First-principles data

crystal	space group	functional	calculated minimum direct band gap [eV]
Al4As3P	Pmm2, No. 25	WC	1.303